Computed values

Ga4NiGd in P2_1/m was studied in HSE06, where its electronic density of states near the Fermi level (within about 0.4 eV) equals 0.246 states/eV per atom, its spin polarization near the Fermi level equals 1.96 % and its largest local spin magnetic moment μ_spin equals 7.103 μ_B. Substitutional Fe on the Ni site in Al6NiCo in P-6m2 (site fraction 1/4) was studied in r2SCAN, where its electronic density of states near the Fermi level (within about 0.4 eV) equals 0.260 states/eV per atom. Neutral interstitial Hf in Hf2CSi in P6_3/mmc (32-atom supercell) was studied in SOGGA, where its electronic density of states near the Fermi level (within about 0.4 eV) equals 0.383 states/eV per atom. Within PBEsol, GeSi7C7Sn in R3m is found to have an electronic density of states near the Fermi level (within about 0.4 eV) of 0.105 states/eV per atom. Within HSE06, La2Ni2Zn in C2/m is found to have an electronic density of states near the Fermi level (within about 0.4 eV) of 0.553 states/eV per atom. Ir2Al3 in P-3m1 was studied in SCAN+rVV10, where its electronic density of states near the Fermi level (within about 0.4 eV) equals 0.476 states/eV per atom. Within r²SCAN+rVV10, substitutional Pb on the Hf site in 1T-hafnium ditelluride in P-3m1 (site fraction 1/9) is found to have an electronic density of states near the Fermi level (within about 0.4 eV) of 0.302 states/eV per atom. Within LDA, Mo3Zn in Pm-3n is found to have an electronic density of states near the Fermi level (within about 0.4 eV) of 0.702 states/eV per atom. Within r²SCAN+rVV10+SOC, Sn2Nb2ZrHf in I4mm is found to have an electronic density of states near the Fermi level (within about 0.4 eV) of 0.551 states/eV per atom. Neutral interstitial Zn in SnGa3Zn4La2 in P-4m2 (30-atom supercell) was studied in r²SCAN+SOC, where its electronic density of states near the Fermi level (within about 0.4 eV) equals 0.242 states/eV per atom. B11 TiAu in P4/nmm was studied in AM05, where its electronic density of states near the Fermi level (within about 0.4 eV) equals 0.607 states/eV per atom. Mg substituting for Ag (next to 6 Ag and 6 Co) in Co5Ag3 in P1 (1 in 12) was studied in optPBE-vdW, where its electronic density of states near the Fermi level (within about 0.4 eV) equals 1.097 states/eV per atom, its spin polarization near the Fermi level equals -70.99 %, its M_tot per cell equals 32.21 μ_B and its largest local spin magnetic moment μ_spin equals 1.683 μ_B. A neutral Ga vacancy (site 2 of 3) in Ba2Pt3PdGa4 in C222 (30-atom cell) was studied in MVS, where its electronic density of states near the Fermi level (within about 0.4 eV) equals 0.492 states/eV per atom. Within N12, substitutional I on the Te site (site 1 of 2) in Y6GeTe3Se2 in C2/m (site fraction 1/9) is found to have an electronic density of states near the Fermi level (within about 0.4 eV) of 0.423 states/eV per atom. Substitutional Si on the Al site (site 1 of 2) in Al2B4N5As in Cm (site fraction 1/8) was studied in PBEsol (remark: doubtful: the cell isn't fully relaxed), where its electronic density of states near the Fermi level (within about 0.4 eV) equals 0.058 states/eV per atom. Substitutional Ge on the As site in Y4SbAsSe2 in P2/m (site fraction 1/4) was studied in HSE06, where its electronic density of states near the Fermi level (within about 0.4 eV) equals 0.292 states/eV per atom. Within vdW-DF-cx, neutral interstitial Sc in ZrSc2S3 in P6_3/mmc (36-atom supercell) is found to have an electronic density of states near the Fermi level (within about 0.4 eV) of 0.520 states/eV per atom. WNb2TaSe8 in Pmm2 was studied in vdW-DF-cx, where its electronic density of states near the Fermi level (within about 0.4 eV) equals 0.596 states/eV per atom. Within HSE06, C substituting for O (next to 2 Ga and 1 Ir) in IrGaO4 in I41md (12.5% C) is found to have an electronic density of states near the Fermi level (within about 0.4 eV) of 0.073 states/eV per atom. Within BLYP, substitutional As on the Rh site in Rh3W in P6_3/mmc (site fraction 1/18) is found to have an electronic density of states near the Fermi level (within about 0.4 eV) of 0.805 states/eV per atom. Within HSE06, the neutral Se vacancy (site 4 of 4) in PtSeTe in P3m1 (36-atom supercell) is found to have an electronic density of states near the Fermi level (within about 0.4 eV) of 0.279 states/eV per atom. A neutral Ti-on-Sb antisite defect in Ti4SiC2Sb in P-6m2 (32-atom supercell) was studied in HSE06, where its electronic density of states near the Fermi level (within about 0.4 eV) equals 0.390 states/eV per atom. Within WC, TiCr2 in Fd-3m is found to have an electronic density of states near the Fermi level (within about 0.4 eV) of 0.677 states/eV per atom. Within HSE06, Hf substituting for Y (14-fold site) in Y4RuPt3 in P4/mmm (1 in 16) is found to have an electronic density of states near the Fermi level (within about 0.4 eV) of 0.371 states/eV per atom. A neutral Ca vacancy in Ca2ScAg3 in P4/mmm (24-atom cell) was studied in HISS, where its electronic density of states near the Fermi level (within about 0.4 eV) equals 0.544 states/eV per atom. Within r²SCAN+rVV10+SOC, substitutional In on the Mg site (next to 8 Pt and 4 Zn) in ZnPt4Mg3 in C2/m (site fraction 1/12) (remark: doubtful) is found to have an electronic density of states near the Fermi level (within about 0.4 eV) of 0.236 states/eV per atom. Within BEEF-vdW, ZrNiGeAs in P4/nmm is found to have an electronic density of states near the Fermi level (within about 0.4 eV) of 0.644 states/eV per atom. The neutral Ir vacancy in Al3RhIr2 in P4/mmm (24-atom supercell) was studied in PBEsol, where its electronic density of states near the Fermi level (within about 0.4 eV) equals 0.275 states/eV per atom. Within PBEsol, EuSeO3Cl in Pnma is found to have an electronic density of states near the Fermi level (within about 0.4 eV) of 1.181 states/eV per atom, a spin polarization near the Fermi level of 98.10 % and a largest local spin magnetic moment μ_spin of 6.061 μ_B. GaAl9Mn3 in Cc (long dopant–dopant distance) was studied in BEEF-vdW, where its electronic density of states near the Fermi level (within about 0.4 eV) equals 0.512 states/eV per atom, its spin polarization near the Fermi level equals 1.40 %, its M_tot per cell equals 7.737 μ_B and its largest local spin magnetic moment μ_spin equals 1.528 μ_B. Al9Ni2 in P2_1/c was studied in MS1, where its electronic density of states near the Fermi level (within about 0.4 eV) equals 0.322 states/eV per atom. Within r2SCAN, substitutional Zn on the Ni site (site 7 of 7) in Ni7IrGeSi7 in Pm (site fraction 1/14) is found to have an electronic density of states near the Fermi level (within about 0.4 eV) of 0.288 states/eV per atom.